Task: estimate the rev-vdW-DF2 result for the reaction Cu(hfac)(cod)* → Cu(CF3C(O)CC(CF3)O)(cod)* + H* on Al-terminated θ-CuAl2(001) precovered with 1.6 hfac per nm² (1.83 nm² cell, cod: 1,5-cyclooctadiene, hfac: hexafluoroacetylacetonate) (remark: this method missed its lab check on clean surfaces' barriers; the surface itself rearranges; the layer rearranges into a higher form than its reference, and a lower one may exist).
Answer: saddle-point energy with respect to the gaseous reactant -0.34 eV

Q: What does rev-vdW-DF2 give for the formation of Al(CH3)2* and Cl* from Al(CH3)2Cl* on the Al/Co-terminated CoAl(110) slab with CO preadsorbed at a surface density of 6.6 nm⁻² (in-plane cell area 0.91 nm²) (remark: this method missed its lab check on clean surfaces' barriers; any barrier to entering the layer is left out)?
A: The saddle-point energy with respect to the gaseous reactant is -0.39 eV.